First-principles data

Compound, System, Functional, Remark, Result
vacuum-separated ZrO₂ (100) slab containing 8 cation planes and constructed from the nonpolar orthorhombic structure (space group Pbcn), "indexed on a 5.0 × 5.6 × 5.2 Å cell, bare", r2SCAN+rVV10, not checked against measurements; the Pbcn crystal isn't quite a minimum; it may have no barrier to the lower form; only metastable, ⟨M–O⟩ bond length of 2-coordinated surface O atoms 1.98 angstrom; average net atomic charge (Bader) of surface oxygen with 2 cation neighbors -1.20 e; ⟨M–O⟩ bond length of 4-coordinated surface O atoms 2.29 angstrom; average net atomic charge (Bader) of surface oxygen with 4 cation neighbors -1.39 e
a free-standing (010) film of 8 cation layers cut from antipolar orthorhombic (Pbca) Hf0.5Zr0.5O2, "indexed on a 10.0 × 5.2 × 5.1 Å cell, Hf and Zr in alternate planes, bare", r2SCAN+rVV10, not checked against measurements, ⟨dM–O⟩ for μ_2-O at the higher-E_vac surface 1.96 angstrom; ⟨q_Bader⟩ of O bound to 2 cations at the higher-E_vac surface -1.21 e; ⟨dM–O⟩ for μ_3-O at the higher-E_vac surface 2.09 angstrom; ⟨q_Bader⟩ of O bound to 3 cations at the higher-E_vac surface -1.32 e; ⟨dM–O⟩ for μ_4-O at the higher-E_vac surface 2.26 angstrom; ⟨q_Bader⟩ of O bound to 4 cations at the higher-E_vac surface -1.38 e
"t-HfO₂ (112) slab in vacuum (P42/nmc, 8 cation layers)", "indexed on a 3.6 × 3.6 × 5.2 Å cell, 2×1 cell, bare", r2SCAN+rVV10, not checked against measurements; it may have no barrier to the lower form; only metastable, ⟨M–O⟩ bond length of 2-coordinated surface O atoms 2.02 angstrom; average net atomic charge (Bader) of surface oxygen with 2 cation neighbors -1.26 e; ⟨M–O⟩ bond length of 3-coordinated surface O atoms 2.10 angstrom; average net atomic charge (Bader) of surface oxygen with 3 cation neighbors -1.31 e
a free-standing (101) film of 6 cation layers cut from rutile (P42/mnm) TiO2, "2×1 cell, with 7 H2O taken up on each face per 50 Å² cell", r2SCAN+rVV10, not checked against measurements; some molecules are loosely bound and turn easily; sensitive to the arrangement of H, ⟨dM–O⟩ for μ_2-O at the higher-E_vac surface 1.85 angstrom; ⟨q_Bader⟩ of O bound to 2 cations at the higher-E_vac surface -1.13 e; ⟨dM–O⟩ for μ_3-O at the higher-E_vac surface 1.97 angstrom; ⟨q_Bader⟩ of O bound to 3 cations at the higher-E_vac surface -1.19 e; ⟨d(OH–cation)⟩ for OH bound to 1 cation (higher-vacuum-level surface) 1.95 angstrom; avg. Bader charge of 1-fold cation-coordinated OH on the slab face with higher E_vac -0.62 e